Calculations on monoclinic LuTaO₄(010)/cubic Y₃Al₅O₁₂(110) with r2SCAN+rVV10 yield a smallest cross-interface atomic separation of 1.78 angstrom.

With r2SCAN+rVV10, we obtain for WC-type MoP(101̄0)/monoclinic ScTaO₄(010) a smallest cross-interface atomic separation of 1.73 angstrom and an interfacial dipole shift of 1.29 eV.